We ran SOGGA on RbKAuAs [P21/m, #11] (remark: doubtful: it includes the strain energy of another functional's geometry) and found that its E_form is -0.40 eV per atom.
When CsNaMnCl4Br2 [I-4m2] is calculated with revTPSS (remark: doubtful: it includes the strain energy of another functional's geometry), the E_form is -1.31 eV per atom.